Simulation summary

| crystal | symmetry | theory | remark | E_mix (ref. BaIrO3 and SrIrO3, both P63mc) [meV atom⁻¹] |
|---|---|---|---|---|
| trigonal BaSrIr2O6 | P3m1, trigonal | DFT (LDA) | doubtful: it includes the strain energy of another functional's geometry | 6.043 |